{"compound": "Pd₂AsTe", "space_group": "P6̄m2", "system": "(112̄0) surface, 6.0-Å-thick slab", "method": "HSEsol", "calculated VBM–CBM gap [eV]": 0.00}
{"compound": "SrAg₄", "space_group": "I4/mmm", "system": "(100) surface, 4.3-Å-thick slab", "method": "HSE06", "remark": "doubtful", "calculated VBM–CBM gap [eV]": 0.26}
{"compound": "HfVGe", "space_group": "P4/nmm", "system": "(100) surface, 14.6-Å-thick slab", "method": "HSE06", "calculated VBM–CBM gap [eV]": 0.00}
{"compound": "Ti2WRh", "system": "(110) film, about 9 Å thick, with Cr for the outermost Ti", "method": "PBEsol", "calculated VBM–CBM gap [eV]": 0.00}